tetragonal Mn2FeCo (space group P4mm), (110) in-plane biaxial strain of -1.5% by DFT-PBEsol -> average DOS within approximately ±0.2 eV of the Fermi level 1.052 states/eV per atom, average vF 1.823 10⁵ m/s, spin polarisation of the electronic states near the Fermi level 53.08 %, max. atomic spin moment ms 2.529 μB
SnPb2SiGe4 (space group Amm2), +0.75% biaxial strain in the (010) plane by DFT-PBE (remark: doubtful: the average over energy may be far from the value at the Fermi level itself, and can even change the other way) -> average DOS within approximately ±0.2 eV of the Fermi level 0.131 states/eV per atom
B2 MnNi (space group Pm-3m) by DFT (LDA) -> average DOS within approximately ±0.2 eV of the Fermi level 0.946 states/eV per atom, average vF 3.154 10⁵ m/s, spin polarisation of the electronic states near the Fermi level -42.44 %, Voigt–Reuss–Hill shear modulus 56.69 GPa, isotropic Young's modulus in the Voigt–Reuss–Hill (VRH) scheme 154.8 GPa, single-crystal elastic constant C11 214.3 GPa
orthorhombic Si4CGe3 (space group Amm2), under uniaxial strain of +1.6% in the [010] direction, other dimensions fixed by PBE+D3(BJ) (remark: doubtful) -> average DOS within approximately ±0.2 eV of the Fermi level 0.108 states/eV per atom